DFT results

Q: What does PBEsol on HSE06 geometries give for the F–Sn complex (FO–SnSi) in α-quartz silica (q = 0, S = 1/2, approximately C1 symmetry)?
A: The total spin population on the F atoms is 0.00 electrons, the total spin population on the O atoms is 0.52 electrons, the total spin population on the Si atoms is 0.02 electrons and the total spin population on the Sn atoms is 0.46 electrons.

Q: What does scalar-relativistic r2SCAN give for a system of two uncharged Cr atoms in free space (lowest-lying electronic state obtained)?
A: The HOMO energy at 0.2 Å is -3.13 eV, the HOMO energy at 0.25 Å is -5.72 eV, the HOMO energy at 0.3 Å is -5.78 eV, the HOMO energy at 0.35 Å is -5.38 eV, the HOMO energy at 0.4 Å is -4.95 eV and the HOMO energy at 0.45 Å is -5.14 eV.

Task: estimate the ωB97M-V/C-PCM//B3LYP-D4 result for the aqueous oxidation of the Si-H bond of Si(AsH2)(SiH3)(OH)-H (a cluster model of silicon with arsenic) by HO2⁻ (3 additional explicit water molecules, 1 M etchant, stepwise oxidation) (remark: this method missed its lab check; probably too high, as this functional overestimates saddles with a long O-O bond).
Answer: relative free energy ΔG of transition state 2 (H–O formation with rupture of Si–H and O–O) at 25 °C with the separated reactants taken as zero 51.6 kJ mol⁻¹

Task: estimate the r2SCAN+rVV10 result for fluorinated monoclinic ZrO2(001), with 7.5 bridging F per nm², after adsorbing 7.5 HF per nm² (1.07 nm² cell) (remark: a rebuilt layer, which a real surface needn't reach).
Answer: mean Bader charge before modification of surface Zr bonded to 1 F of the added atoms 2.72 e, mean Bader charge of surface Zr bonded to 1 added F, after modification 2.77 e, avg. length of intact Zr–F/Zr–O back bonds, before modification, surface Zr binding 1 added F 2.154 Å and mean bond length of the unbroken Zr–F and Zr–O backbonds after surface modification (surface Zr bound to 1 of the added F atoms) 2.182 Å

Q: What does RPBE//rev-vdW-DF2 give for the reaction O2* → 2 O* on Ir(111) precovered with 1.2 (MeCp) per nm² (surface cell area 1.61 nm²) (remark: not checked against measurements)?
A: The ΔE_r (each adsorbed species calculated separately) is -2.02 eV.

Task: estimate the r2SCAN+rVV10 result for the reaction SiH2Cl2(g) → SiHCl2* + H* (dissociative adsorption) at the two atoms of one dimer (bare Si and bare Si) on clean Si(001)-2×1 with one P atom just underneath the site (2.36 nm² surface cell).
Answer: ΔE_ZPE of the intrinsic activation barrier (adsorbed state → TS) -0.01 eV, zero-point correction to E_TS, with the separated reactants as the zero of energy -0.01 eV, zero-point vibrational contribution to ΔE_ads in the pre-reaction state 0.00 eV and zero-point correction to ΔE_rxn, from the separated reactants to the product 0.03 eV

Q: What does DFT (r2SCAN) give for tetragonal (P42/nmc) HfO2 with La on 12.5% of the cation sites and Nb on 12.5% of the cation sites (stress-free, one quasi-random Hf24La4Nb4O64 cell) (remark: not checked against measurements; the tetragonal cell has distorted in this method)?
A: The smallest pseudocubic lattice constant is 5.140 Å, the middle pseudocubic lattice parameter is 5.159 Å and the maximum pseudocubic lattice parameter is 5.298 Å.

Task: estimate the r2SCAN ΔSCF on r2SCAN+rVV10 geometries result for a surface Ta atom (bonded to 5 N, and to Xe of the adsorbate; 0.7 Å below the adsorbate-free surface's top heavy atom) beside reacted XeF2 (split into Xe (on Ta) and 2 × F (on Ta)) on bare cubic TaN(100), distorted (coverage 0.65 per nm²) (remark: its lab check passed, but had no case like this; the thin slab distorts; the surface is metastable, as it has a lower form; the slab is probably too thin, so it may be 0.4 eV off; other products may be lower).
Answer: ΔE_B(Ta 4f7/2) relative to the substrate line -0.03 eV, initial-state component of the Ta 4f7/2 binding energy shift with respect to the substrate line -0.10 eV and final-state relaxation term in BE(Ta 4f7/2) − BE(substrate Ta 4f7/2) 0.07 eV